According to HSE06 hybrid DFT, Mg4SSeTe2 (Cm) has a lowest optical phonon at the zone centre (negative if imaginary) of 51.05 cm⁻¹. At the PET-MAD-S 1.6 (machine-learned potential) level, orthorhombic PtSi (Pnma) (+6.75% shear strain between [010] and [100]) shows a lowest optical phonon at the zone centre (negative if imaginary) of 14.67 cm⁻¹. At the PET-OMAD-S (machine-learned potential) level, chalcopyrite AgAlS2 ((001) biaxial strain, ε∥ = +2.4%, ε⊥ = 0) shows a lowest optical phonon at the zone centre (negative if imaginary) of 41.22 cm⁻¹. According to DFT (PBEsol), Pb3Sn2Se5 (Immm) has a lowest optical phonon at the zone centre (negative if imaginary) of 18.13 cm⁻¹. According to HSE06 hybrid DFT, BaPtZn (P6_3/mmc) (under uniaxial strain of +2% in the [11-20] direction) has a lowest optical phonon at the zone centre (negative if imaginary) of 46.75 cm⁻¹. At the r2SCAN meta-GGA level, AgAu5In2 (I4/mmm) shows a lowest optical phonon at the zone centre (negative if imaginary) of 12.61 cm⁻¹. At the MACE-MPA-0 (machine-learned potential) level, Ti3CuAl2 (P4/mmm) shows a lowest optical phonon at the zone centre (negative if imaginary) of 115.3 cm⁻¹. At the DFT (PBEsol) level, Mg2Cd3Se5 (R-3m) shows a lowest optical phonon at the zone centre (negative if imaginary) of 35.70 cm⁻¹. At the r2SCAN meta-GGA level, Li2HgBr4 (I-42m) (pressurized to 0.5 GPa) shows a lowest optical phonon at the zone centre (negative if imaginary) of 44.02 cm⁻¹, a mean electronic relative permittivity of 3.396, a long-wavelength refractive index (mean over directions) of 1.843 and a birefringence (extraordinary less ordinary index) of 0.004. According to DFT (PBEsol), InGa4P2As3 (I-4m2) has a lowest optical phonon at the zone centre (negative if imaginary) of 57.62 cm⁻¹. According to DFT (PBEsol), FrBe2BO3F2 (R32) ((0001) biaxial strain, ε∥ = +2%, ε⊥ = 0) has a lowest optical phonon at the zone centre (negative if imaginary) of 58.50 cm⁻¹, a mean electronic relative permittivity of 2.394, a long-wavelength refractive index (mean over directions) of 1.547 and a birefringence (extraordinary less ordinary index) of -0.067. At the r²SCAN+D3(BJ)-ATM level, LuCuO2 (P6_3/mmc) shows a lowest optical phonon at the zone centre (negative if imaginary) of 28.29 cm⁻¹, a mean electronic relative permittivity of 4.814, a long-wavelength refractive index (mean over directions) of 2.194 and a birefringence (extraordinary less ordinary index) of -0.178.